When In2SbAs (P3m1) is calculated with PET-OMat-S (machine-learned potential), the lowest optical phonon frequency at Γ (imaginary shown as negative) is 33.34 cm^-1.